Simulation summary

rev-vdW-DF2 predicts that YSbTe4 (P-6m2, hexagonal) (at 3 gigapascals) has a density of electronic states g(E) within roughly 0.2 eV on either side of the Fermi level of 0.598 states/eV per atom.
r2SCAN+rVV10 gives TbAu2In (Fm-3m, cubic) a density of electronic states g(E) within roughly 0.2 eV on either side of the Fermi level of 0.536 states/eV per atom, a ⟨vF⟩ of 6.618 10⁵ m/s, a spin polarisation near the Fermi level of -36.48 % and a largest atomic spin magnetic moment of 5.863 μB.
SCAN predicts that LiPdCd2 (Fm-3m) (at 5 GPa) has a density of electronic states g(E) within roughly 0.2 eV on either side of the Fermi level of 0.297 states/eV per atom and a ⟨vF⟩ of 11.64 10⁵ m/s.
WC predicts that MoFeCuIn (P4mm, tetragonal) has a density of electronic states g(E) within roughly 0.2 eV on either side of the Fermi level of 0.800 states/eV per atom, a ⟨vF⟩ of 2.946 10⁵ m/s, a spin polarisation near the Fermi level of -10.63 % and a largest atomic spin magnetic moment of 2.170 μB.
vdW-DF2 predicts that YSb2 (P6/mmm, hexagonal) (remark: doubtful) has a density of electronic states g(E) within roughly 0.2 eV on either side of the Fermi level of 0.902 states/eV per atom and a ⟨vF⟩ of 5.316 10⁵ m/s.
PBE predicts that MoWO5 (I4mm) (on the lattice of SnWO5) has a density of electronic states g(E) within roughly 0.2 eV on either side of the Fermi level of 0.447 states/eV per atom.
PBE gives bcc In a density of electronic states g(E) within roughly 0.2 eV on either side of the Fermi level of 0.502 states/eV per atom and a ⟨vF⟩ of 13.86 10⁵ m/s.
MS2 predicts that V3BiSb (R-3m, rhombohedral) has a density of electronic states g(E) within roughly 0.2 eV on either side of the Fermi level of 0.955 states/eV per atom.